[DFT (r2SCAN)] additional germanium atom in the amorphous MoN matrix, relaxed from the largest voids, mean over sites (remark: a learned potential made the glass): electrons lost by Ge at the lowest-barrier hop's transition state (Bader analysis) = 0.37 e, V_Bader(Ge) at the lowest-barrier saddle point = 14.5 Å³, atomic magnetic moment of Ge at the saddle of the minimum-barrier hop = 0 μ_B, distance from Ge to its nearest atom at the easiest hop's saddle = 2.04 Å